ScCa2BiO6 [P4/mmm]; DFT-PBEsol; crystal density: 5.229 g/cc; average distance from each atom to its closest neighbor: 2.159 Å; a-axis lattice constant: 4.088 Å; c-axis lattice parameter: 8.171 Å; ⟨d_NN⟩ (Ca site, 12-fold coordination): 2.908 Å
Sc2AlN3 [C2/m]; DFT-PBE; crystal density: 4.167 g/cc; average distance from each atom to its closest neighbor: 2.158 Å; a-axis lattice constant: 16.06 Å; b-axis length: 3.100 Å; c-axis lattice parameter: 5.379 Å; conventional unit-cell parameter β: 109.0 °
BaSrZrSnO6 [F-43m], (001) plane strained biaxially by +2.4%; DFT-PBEsol; crystal density: 6.067 g/cc; average distance from each atom to its closest neighbor: 2.243 Å; d_min(O–first shell): 2.026 Å; first-shell O bond distance (max.): 2.115 Å; ε_zz (z normal to the (001) plane): -1.253 %
Sn2MgO3 [P4/nmm]; rev-vdW-DF2; crystal density: 4.863 g/cc; average distance from each atom to its closest neighbor: 2.165 Å; a-axis lattice constant: 3.916 Å; c-axis lattice parameter: 13.80 Å; ⟨d_NN⟩ (Mg site, 4-fold coordination): 1.965 Å